At the r²SCAN+rVV10 level, the reaction C4H10O3P* + H2O → BuPO3H2 + OH* at a full inhibitor layer of butylphosphonic acid (bound by BuPO3H2 + OH* → PC4H10O3* + H2O; 4.5 per nm²) on hydroxylated monoclinic ZrO2(-111), with 4.5 bridging OH per nm² (1.33 nm² cell) (remark: other bonds change too; the reference surface relaxed to a lower form) shows a length of the new O-Zr bond in the product of 2.28 Å.